Calculated properties

Q: What does DFT (r2SCAN) give for interstitial O near the interface of SiO2 on the polar faces of 4H-SiC (model 3) (4.6 Å into the 4H-SiC from interface 1, the Si face, (0001), of 4H-SiC against SiO2, bonded to 1 C + 1 Si at charge 0, bonded to 3 Si at charge -2) (remark: one site in one model; the same calculation in HSE06 missed its lab check)?
A: The (0/-2) charge transition level above the VBM of 4H-SiC is 2.34 eV.

Task: estimate the PBE0-D3(BJ)/SMD//B3LYP-D4 result for the aqueous oxidation of the Si-Si bond of SiF-Si at a corner of a ten-atom cage cut from silicon and capped with H, as on a (111) face (a cluster model of silicon) by peracetic acid with HF (3 additional explicit water molecules, 1 M preassociated etchant, stepwise oxidation) (remark: this method missed its lab check).
Answer: maximum Gibbs energy rise from the reactants or any minimum to a later transition state at 25 °C 76.9 kJ mol⁻¹ and log10(k_Eyring/s⁻¹) per bond at 25 °C with 1 mol/L pre-associated etchant -0.7

Task: estimate the HSE06 on r2SCAN geometries result for an In atom (bonded to 7 O; 3.89 Å from the defect) at interstitial H (charge -1; as H on metal; nearest metals In at 1.8 Å, Zn at 2.2 Å, Zn at 2.5 Å, In at 2.7 Å and In at 3.0 Å) in amorphous indium zinc oxide with an atomic In:Zn ratio of 2:1 (remark: such values missed their lab check, which had only other elements; a learned potential made the glass; usually not the lowest form at this charge; includes a lasting rearrangement of the glass).
Answer: C_Q(¹¹⁵In) -93 MHz

Q: What does TASK give for a vacant oxygen site near the boundary between amorphous Al2O3 and the (-201) face of β-phase Ga2O3 (site with 4 Ga nearest neighbours, 6.0 Å into β-Ga2O3 from interface 1) (remark: one site in one model; shallow levels aren't counted)?
A: The stable charge state at E_F = VBM of β-Ga2O3 is 2 e and the ground-state charge q at the n-type limit (E_F = CBM) of β-Ga2O3 is 0.00 e.

Q: What does ωB97M-V/SMD//B3LYP-D4 give for the first intermediate of the wet-etch step in which aqueous HF2⁻ breaks the Si-Si bond of Si(OH)3-SiH(SiH3)2 (cluster model of silicon) (3 further explicit waters, etchant at 1 mol/L, associative path; at this point: adduct)?
A: The Si-Si Wiberg bond order (bond to the leaving group) is 0.84, the central Si atomic charge (IAO) is 1.59 e, the leaving-silicon IAO charge is -0.10 e and the Wiberg bond index of the newly formed Si–F bond is 0.45.

Q: What does rev-vdW-DF2 give for the elementary step HCOOH* → COOH* + H* on O-covered Ru(0001) with 5.9 preadsorbed O atoms per nm² (lateral cell area: 1.02 nm²) (remark: this method missed its lab check on clean surfaces' barriers; the barrier may be too high, as the path starts above the reactants' lowest state)?
A: The E_a from the adsorbed reactant is 0.84 eV, the reverse barrier referenced to the products adsorbed separately is 0.90 eV and the change in apparent activation energy relative to the clean surface, both measured from the gas phase is 0.46 eV.

Q: What does LAK on r2SCAN geometries give for a Ga atom (neighbours O at 1.88 and 1.90 Å; H at 1.62 Å; nearest metal Zn at 3.07 Å; 1.62 Å from the defect) with the most spin in its sphere at an O vacancy with one H 2.8 Å away (charge 0; as H on metal; the missing O was bonded to 2 In and 1 Ga; the metals nearest to the vacant site are Ga at 1.8 Å, Ga at 2.3 Å, In at 2.4 Å, Zn at 2.5 Å and In at 2.9 Å) in In-Ga-Zn oxide (amorphous, 4:2:3 metal atomic ratio) (remark: not checked against measurements; a learned potential made the glass; it may ionize in a larger cell; the isotropic part lacks core polarization; this form is never the stable one in HSE06)?
A: The ⁶⁹Ga Fermi-contact hyperfine constant is 2705 MHz, the smallest-magnitude principal component of the ⁶⁹Ga HFC tensor is 2618 MHz, the ⁶⁹Ga hyperfine tensor eigenvalue of second-largest magnitude is 2624 MHz and the ⁶⁹Ga hyperfine tensor eigenvalue of greatest magnitude is 2874 MHz.

Task: estimate the DFT (PBEsol) result for layered hexagonal (held flat) AlN with Be on 16.7% of the cation sites and Ti on 16.7% of the cation sites (stress-free, one quasi-random Al32Be8Ti8N48 cell) (remark: the same calculation in HSE06 missed its lab check).
Answer: calculated E_gap (counting any defect levels) 0.36 eV

Task: estimate the r2SCAN+rVV10 result for an O atom (in HO2; bonded to H and O, and to In of the surface) of the adsorbed product of the step OH* + H2O2 → OOH* + H2O on bixbyite (Ia-3) In2O3 with a hydroxylated (111) face carrying bridging OH at an areal density of 3.4 nm⁻² (at a coverage of 0.56/nm²) (remark: the product may have lower forms).
Answer: oxygen–hydrogen bond length 0.97 Å, O–O bond length 1.47 Å, O(adsorbate)-In(surface) bond distance 2.45 Å and vertical position with respect to the top non-H surface atom prior to adsorption 0.3 Å

Task: estimate the r2SCAN ΔSCF on r2SCAN+rVV10 geometries result for a surface Ir atom (bonded to 9 Ir, and to Cl of the adsorbate; 1.2 Å below the adsorbate-free surface's top heavy atom) beside intact adsorbed MoOCl4 on Ir(111)-(2×2) with 0.25 ML of O in fcc sites (at a coverage of 0.98/nm²) (remark: its lab check passed, but had no case like this; at best metastable, as a reacted form is lower).
Answer: E_B(Ir 4f7/2) (E_F = 0, calibrated to one experimental line) 60.43 eV, Ir 4f7/2 relative binding energy (substrate line set to zero) -0.38 eV, Ir 4f7/2 CLS in the initial-state approximation, relative to the substrate peak -0.44 eV and final-state (screening) contribution to the Ir 4f7/2 binding energy shift from the substrate line 0.06 eV

Q: What does r2SCAN+rVV10 give for the band of the antisymmetric deformation of CH3 bonded to Si (mixed with the antisymmetric deformation of CH3 bonded to N; 7 modes per cell) at the reacting site after the step SiMe3(NMe2) → SiMe3* + NMe2* on bare InP(110) surface with no adsorbates (A_cell = 1.5 nm²) (remark: not checked against measurements; the product may have lower forms)?
A: The I_IR per cell (E ⊥ surface) is 5.2 km/mol.

Q: What does ωB97M-V/SMD//B3LYP-D4 give for the third intermediate (INT3) in the aqueous cleavage of the Si-N bond of SiF3-N(SiH3)2, a silicon nitride cluster model, by the OH⁻ anion (6 further explicit waters, etchant at 1 mol/L, associative path; at this point: adduct)?
A: The Si-N Wiberg bond order (bond to the leaving group) is 0.36, the central Si atomic charge (IAO) is 1.91 e and the leaving-nitrogen IAO charge is -1.10 e.